Simulation summary

formula  space group  system  method  remark  mean electron mass [m_e]
tetradymite-type Sb2SeTe2  R-3m  sheet, 3 layers  PBE+D3(BJ)  doubtful: the gap is so narrow that the bands may be inverted  0.09
Al3InAs2Sb2  No. 42  -  GGA-PBE  -  0.06